Calculations on P at an interstitial site (P_i) in cubic boron monoarsenide (charge state +1) with DFT-PBEsol (remark: from a small supercell, whose images affect the defect strongly) yield a distance from P to B (the nearest B) of 1.79 Å, a stretching force constant between P and B (the nearest B) of 21.8 eV/Å², a distance from P to As (the 2 nearest As) of 2.23 Å, a stretching force constant between P and As (the 2 nearest As) of 11.3 eV/Å², a distance from P to B (the 2nd to 3rd nearest B) of 2.52 Å and a stretching force constant between P and B (the 2nd to 3rd nearest B) of 1.6 eV/Å².